When a rhombohedral ZnGeN2(11-20) slab [R3m] (8.1-Å-thick slab) is calculated with LDA+U, the E_vac − E_VBM is 5.99 eV.

We ran HSE03 on the (001) surface of rock-salt ScN [Fm-3m] (11.3 Å film) and found that its E_vac − E_VBM is 3.98 eV.

We ran DFT (LDA) on the (11-20) surface of wurtzite InSb [P63mc] (6.9 Å film) and found that its E_vac − E_VBM is 5.07 eV. In experiments on InSb (F-43m), the ionisation energy is 4.77 eV.

When a 2H-SiC(11-20) slab (H-capped slab of thickness 6.2 Å) is calculated with DFT (r2SCAN), the E_vac − E_VBM is 5.47 eV.

When a (001) film of PbF2 (about 8 Å thick, with Cd for the outermost Pb) is calculated with hybrid DFT (HSE06), the E_vac − E_VBM is 8.25 eV.

We ran PBE+D3(BJ) on a 2D sheet of Bi3Sb3Se8S and found that its E_vac − E_VBM is 5.61 eV.

We ran PBE+D3(BJ) on a tetragonal KAlF4(100) slab [I-4m2] (7.3-Å-thick slab) and found that its E_vac − E_VBM is 8.93 eV.

We ran DFT-PBEsol on a tetragonal LaSi2TaO8(100) slab [I-4m2] (10.3-Å-thick slab) and found that its E_vac − E_VBM is 6.99 eV.

When a trigonal BeZnO2(11-20) slab [P3m1] (7.4-Å-thick slab) is calculated with rSCAN, the E_vac − E_VBM is 6.32 eV.

We ran DFT-PBE on a tetragonal KBiS2(110) slab [P4/mmm] (11.8-Å-thick slab) and found that its E_vac − E_VBM is 4.26 eV.

We ran HSE06@PBE on a monoclinic Nb2CO2Se(100) slab [P21] (5.4-Å-thick slab) and found that its E_vac − E_VBM is 5.51 eV.

We ran DFT (r2SCAN) on a sheet of Ga2SSe (remark: doubtful) and found that its E_vac − E_VBM is 6.42 eV.

When the (010) surface of In6P5As [Cm] (12.5 Å film) is calculated with DFT-PBE, the E_vac − E_VBM is 5.22 eV.

We ran DFT-PBE on a tetragonal LaCuOSe(100) slab [P4/nmm] (6.0-Å-thick slab) and found that its E_vac − E_VBM is 3.24 eV.

When the (010) surface of InGa3AsPSb2 [Cm] (4.2 Å film) is calculated with DFT (r2SCAN), the E_vac − E_VBM is 5.25 eV.

When a theta-Al2O3(100) slab (11.5-Å-thick slab) is calculated with WC, the E_vac − E_VBM is 7.06 eV.

When a (0001) film of Si3N4 (about 7 Å thick) is calculated with HSE06@PBE, the E_vac − E_VBM is 6.68 eV.

When a 2D sheet of MoWSe4 is calculated with rev-vdW-DF2, the E_vac − E_VBM is 5.43 eV.

We ran DFT (r2SCAN) on a trigonal PtSeTe(11-20) slab [P3m1] (3.9-Å-thick slab) and found that its E_vac − E_VBM is 4.49 eV.

We ran DFT-PBE on a rhombohedral InGaPSb(11-20) slab [R3m] (8.6-Å-thick slab) and found that its E_vac − E_VBM is 4.80 eV.

When the (010) surface of Al3NPSb [Cm] (5.4 Å film) is calculated with r2SCAN+D3(BJ), the E_vac − E_VBM is 5.18 eV.

We ran r2SCAN+rVV10 on a 2D sheet of monoclinic SnPtSe4 [P2/c] (2 monolayers) and found that its E_vac − E_VBM is 5.97 eV.

When a tetragonal CsErSe4(100) slab [P4/nbm] (6.1-Å-thick slab) is calculated with DFT-PBEsol (remark: not the ground state), the E_vac − E_VBM is 4.68 eV.

We ran DFT-PBEsol on the (010) surface of InGa2P3 [Imm2] (11.8 Å film) and found that its E_vac − E_VBM is 5.28 eV.

When a 2D sheet of monoclinic HfZrS4 [C2/m] (2 monolayers) is calculated with vdW-DF-cx, the E_vac − E_VBM is 6.47 eV.

When the (100) surface of perovskite BaZrS3 [Pnma] (10.8 Å film) is calculated with DFT-PBE, the E_vac − E_VBM is 5.76 eV.

We ran HSE06@PBE on the (100) surface of orthorhombic ZnSiN2 [Pna21] (10.5 Å film) and found that its E_vac − E_VBM is 6.56 eV.

We ran DFT-PBEsol on a rhombohedral Sr2N(11-20) slab [R-3m] (7.6-Å-thick slab) and found that its E_vac − E_VBM is 2.19 eV.

We ran DFT-PBEsol on an ilmenite-type MgSnO3(0001) slab (9.4-Å-thick slab) and found that its E_vac − E_VBM is 6.15 eV.

We ran DFT (r2SCAN) on a 2D sheet of ScSb3STe5 (remark: doubtful) and found that its E_vac − E_VBM is 4.78 eV.

We ran PBE0@PBE on an orthorhombic HfZrO4(100) slab [Pmmn] (5.4-Å-thick slab) and found that its E_vac − E_VBM is 6.21 eV.

We ran PBE+D4 on a 2D sheet of monoclinic Bi2Sb2Se3STe2 [Pm] (2 monolayers) (remark: doubtful) and found that its E_vac − E_VBM is 5.27 eV.